zinc blende GaAs (F-43m), silicon interstitial (Si_i) by DD-RSH-CAM (remark: the guest may have taken a host atom's site) -> distance from the Si atom to its nearest neighbour, As (charge 0) 2.34 Å